Compound	Case	Functional	¹¹B isotropic HFCC [MHz]	A_dip(¹¹B) (A∥ = A_iso + 2A_dip) [MHz]	C_Q(¹¹B) [MHz]	∫(ρ↑ − ρ↓) dV over the atom's Voronoi cell [electrons]
c-boron nitride	copper incorporated on the boron sublattice, charge -1, spin 1/2, about Cs symmetry, nucleus: B with 4 N at 1.51 to 1.59 Å, 2.58 Å from the atom with the most spin, mean of 2 alike, the higher in isotropic coupling's size of 2 such	DD-PBE0 on HSE06 geometries	-3.35	1.02	-0.56	0.002